First-principles data

bare ruthenium (0001) substrate compared with a beta-Si3N4 (0001) substrate exposing 6.0 OH and 6.0 NH sites per nm², initial uptake of tricarbonyl(trimethylenemethane)ruthenium after the inhibitor (dimethylamino)trimethylsilane (100 Pa; a layer with a one-molecule gap in each cell wherever it stays), precursor partial pressure 10 Pa by transition-state theory on r2SCAN+rVV10 (no better than guessing on published processes) (remark: this method missed its lab check on sticking probabilities; first steps on ideal surfaces, not a film's selectivity; the slab has a lower form; this approach missed its lab check on selectivity; uptake on Ru(0001) may be too high; uptake on hydroxylated Si3N4 is rough) -> decimal log of the ratio of uptake rates on Ru(0001) and on OH-terminated Si3N4 at 150 °C 14.2, decimal log of the ratio of uptake rates on Ru(0001) and on OH-terminated Si3N4 at 250 °C 13.4